Computed values

Within DFT (r2SCAN), a freestanding 1.78-nm-thick (101̄0)-oriented thin film of Ta₂N (space group P3̄m1) (20 atomic layers, both faces Ta-terminated and cut 0.89 Å above the next Ta layer) (remark: magnetic here, unlike the bulk, perhaps spuriously; functionals differ widely on its moments) is found to have a density of states at the Fermi level of 0.515 states/(eV atom). Randomly distributed substitutional Ga on Ru sites in Ru (space group P6₃/mmc) (12.0 per 100 lattice sites) was studied in r²SCAN on PBEsol geometries, where its density of states at the Fermi level equals 0.81 states/(eV atom). Within RPBE on rescaled r²SCAN geometries, a free-standing 0.99 nm thick (110) film of CuAl2 (space group I4/mcm) (9 atomic layers, both faces Al-terminated and cut 1.35 Å above the next Al layer, with 4.9 Cl atoms/nm² adsorbed in an ordered layer on the top face) is found to have a density of states at the Fermi level (per atom of the conductor) of 0.365 states/(eV atom). Within DFT-PBEsol, randomly distributed substitutional Sb on Al sites in AlRu (space group Pm3̄m) (25.0 per 100 lattice sites, or 50% of the Al sites) is found to have a density of states at the Fermi level of 0.17 states/(eV atom). Within LDA on PBEsol geometries, randomly distributed substitutional F on C sites in WC (space group P6̄m2) (11.8 per 100 lattice sites, or 24% of the C sites) (remark: many defects may have changed form on relaxing) is found to have a density of states at the Fermi level of 0.31 states/(eV atom). Within LDA on PBEsol geometries, randomly placed Mo atoms on Rh sites in Rh (space group Fm-3m) (5.8 per 100 lattice sites) is found to have a density of states at the Fermi level of 1.1 states/(eV atom). Within LDA on PBEsol geometries, randomly distributed substitutional Zn on Al sites in Al (space group Fm3̄m) (25.0 per 100 lattice sites) is found to have a density of states at the Fermi level of 0.38 states/(eV atom). Within PBEsol on rescaled r²SCAN geometries, a freestanding 0.69-nm-thick (100)-oriented thin film of NbAs (space group I4₁md) (4 atomic layers, with 2.4 N atoms/nm² adsorbed in an ordered layer on the top face) (remark: functionals differ widely on its moments) is found to have a density of states at the Fermi level (per atom of the conductor) of 0.754 states/(eV atom). A free-standing 1.8 nm thick (10-10) film of Ni2Al3 (space group P-3m1) (16 atomic layers, both faces Al-terminated) was studied in PBEsol on rescaled r²SCAN geometries, where its density of states at the Fermi level equals 0.265 states/(eV atom). Within DFT (r2SCAN), a freestanding [110]-oriented nanowire, 0.56 nm in diameter, of Al₂Pt (space group Fm3̄m) (6 atoms per repeat, as Al4Pt2) (remark: partly reconstructed from the ideal cut) is found to have a density of states at the Fermi level of 0.691 states/(eV atom). Within LDA on PBEsol geometries, randomly distributed substitutional Sb on Mo sites in Mo (space group Im3̄m) (3.0 per 100 lattice sites) is found to have a density of states at the Fermi level of 0.57 states/(eV atom). Within PBEsol on rescaled r²SCAN geometries, a freestanding 1.58-nm-thick (010)-oriented thin film of TiSi₂ (space group Cmcm) (11 atomic layers, both faces Si-terminated and cut 1.99 Å above the next Ti layer) is found to have a density of states at the Fermi level of 0.402 states/(eV atom).